Calculated properties

- alpha-anhydrous magnesium chloride (R3̄m), isolated sheet, 2 layers: WC electron band mass 0.37 m_e
- Cs₂SiCl₃F₃ (Fmm2): AM05 electron band mass 0.58 m_e
- AlSc₂N₃ (C2/m): DFT (LDA) (remark: doubtful: the gap is so narrow that the bands may be inverted) electron band mass 0.27 m_e
- Ga₃ScO₆ (R3): DFT (PBE) electron band mass 0.31 m_e
- Al₈Te₂Se₃S₃ (P3m1): PBE+D3(BJ) electron band mass 0.61 m_e
- cesium chlorostannate (Cs₂SnCl₆) (I4/mmm): r2SCAN+rVV10 electron band mass 0.54 m_e
- In₂Sc₂YN₅ (C2/m): DFT (r2SCAN) electron band mass 0.52 m_e
- Sn₂SiGe₃N₈ (Pm): DFT (PBEsol) electron band mass 0.23 m_e
- In₂Al₂P₂AsSb (Pm): DFT (LDA) electron band mass 0.09 m_e
- Bi₂Sb₂SeTe₅ (Pm), isolated sheet, 2 layers: r2SCAN+D3(BJ) electron band mass 0.11 m_e
- 2H-WSSe (P6₃mc), isolated sheet, 3 layers: r2SCAN+rVV10 electron band mass 0.33 m_e
- As2SSeBrCl (Pm): DFT (LDA) electron band mass 0.35 m_e
- Cd₃Zn₂MgO₆ (Cm): AM05+U electron band mass 0.14 m_e
- ZrGe₂Si₃N₈ (Pm): DFT (PBEsol) (remark: doubtful) electron band mass 0.52 m_e
- rucklidgeite (Bi₂PbTe₄): optB86b-vdW electron band mass 0.12 m_e
- AlBPN (Pmc2₁): DFT (PBEsol) electron band mass 0.53 m_e